As2 Se2 Te1 (C2/m) was studied in hybrid DFT (HSE06), where its computed min. direct gap equals 1.13 eV. Al1 Co3 Hf2 (R$\bar{3}$m) was studied in DFT (r2SCAN) (remark: the magnetic order is undecided), where its max. atomic moment equals 1.13 Bohr magnetons, its magnetization equals 0.00 T, its magnitude of the spin polarisation P at the Fermi energy equals 0.00 % and its energy by which FM order is favored over the best competing order equals 0.0 meV per magnetic atom. Within DFT (r2SCAN), CsRaBiTeO6 (P4/nmm) is found to have a mass density of 8.10 g/cc and a cohesive energy per atom of 4.13 eV/atom. Within hybrid DFT (HSE06), Ca3 F2 N2 Sr1 (Pmmn) is found to have a computed energy gap of 2.73 eV. Within DD-r2SCANH with spin-orbit coupling, Cd1 Pb1 S2 (Fd$\bar{3}$m) is found to have a DD-r2SCANH minimum direct gap minus fundamental gap of 0.26 eV. Within r2SCAN+U, Cu1 O3 V1 (C2/c) is found to have a net magnetic moment μ of 0.00 μ_B/atom. Within band alignment (HSE06, as a correction to r2SCAN+rVV10), the (010) surface of Cd(OH)F (Pnma) (atoms: as cut, against: Si) is found to have a HSE06 electron injection barrier from Si of 0.31 eV, a HSE06 valence band offset E$_{v}$(Si) − E$_{v}$(material) of 2.31 eV and a min(CBO, VBO) vs. Si (HSE06) of 0.31 eV. Ca1 O4 Sc2 (Pnma) was studied in r2SCAN+rVV10, where its heat of formation equals -3.76 eV/atom. Within DFT (r2SCAN), Ga4 Hf10 N1 Sn3 (P31m) (no spin) is found to have a heat of formation of -0.60 eV/atom. Ba4 Cu4 La4 O23 Ti4 (P4/mmm) was studied in r2SCAN+U, where its mass density equals 6.48 g/cc and its density of states at the Fermi level equals 0.045 per eV per atom. Within hybrid DFT (HSE06), Zn4B6O13 (I-43m) (remark: or more) is found to have a min[E$_{CB2}$(k) − E$_{CB1}$(k)] for k near the CBM (HSE06) of 3 eV. Within DFT (r2SCAN), RbNbB2O6 (Pna21) is found to have a shear modulus of 25 GPa and a modulus of elasticity of 61 GPa.